trigonal Mo<sub>2</sub>VSnS<sub>8</sub> (No. 156), neutral v<sub>Mo</sub> (site 1 of 2), 36 atoms/cell by PBEsol+DMFT -> largest paramagnetic-state d-shell local moment at long times 0.570 Bohr magnetons, instantaneous d-shell moment (maximum over sites) 1.835 Bohr magnetons
rhombohedral ScFe<sub>6</sub>Ge<sub>4</sub> (No. 166) by PBEsol+DMFT (remark: not the ground state) -> largest paramagnetic-state d-shell local moment at long times 1.558 Bohr magnetons, instantaneous d-shell moment (maximum over sites) 2.223 Bohr magnetons